When an O atom (neighbours Ga at 1.88 Å (which has 4 O), Ga at 1.95 Å (5 O), In at 2.18 Å (6 O), Zn at 2.22 Å (5 O); 3.56 Å from the defect) at interstitial H (charge -1; as H on metal; nearest metals Ga at 1.6 Å, Zn at 1.8 Å, Ga at 2.9 Å, Ga at 3.2 Å and In at 3.4 Å) in non-crystalline In–Ga–Zn oxide with [In]:[Ga]:[Zn] = 3:2:1 is calculated with r²SCAN (remark: such values missed their lab check; a learned potential made the glass; usually not the lowest form at this charge), the ¹⁷O quadrupolar coupling constant C_Q is 3.60 MHz and the quadrupolar asymmetry parameter ηQ is 0.68.

We ran HSE06 on r2SCAN geometries on an O atom (bonded to 1 In and 2 Ga; 3.57 Å from the defect) at interstitial H (charge +1; as a hydroxyl; nearest metals Ga at 2.3 Å, Ga at 2.4 Å, In at 2.5 Å, Ga at 3.0 Å and In at 3.0 Å) in non-crystalline In-Ga oxide of metal composition In:Ga = 1:2 (remark: such values missed their lab check; a learned potential made the glass) and found that its ¹⁷O quadrupolar coupling constant C_Q is 5.94 MHz.